Calculated properties

β-Ga₂O₃ (C2/m, no. 12), complex of a zinc-for-gallium substitution and a silicon-for-gallium substitution, charge +1, at a 4-fold site of Ga, C1 symmetry; r²SCAN; average Si–O bond length over 4 bonds to the defect Si: 1.650 Å; net μ_spin: 1 Bohr magnetons
cubic Y₂O₃, silicon-for-yttrium substitution, charge +2, C1 but nearly C2 symmetry; HSE06 at r²SCAN's lattice; average Si–O bond length over 4 bonds to the defect Si: 1.681 Å
HfO2 (Pca21), Si on Hf's site next to interstitial O, charge -2, at a 3-fold site of O, C1 symmetry; PBEsol at r²SCAN's lattice; average Si–O bond length over 4 bonds to the defect Si: 1.696 Å; shortest O–Si bond length at the defect: 1.675 Å
rutile GeO₂, complex of a silicon-for-germanium substitution and an arsenic-for-germanium substitution, charge -1, C2v symmetry; RPBE at r²SCAN's lattice; average Si–O bond length over 4 bonds to the defect Si: 1.763 Å
bixbyite In₂O₃ (Ia3̄, no. 206), complex of a native oxygen interstitial and a silicon-for-indium substitution, charge -1, C1 symmetry; HSE06 at r²SCAN's lattice (remark: further local modes may be missing); average Si–O bond length over 4 bonds to the defect Si: 1.640 Å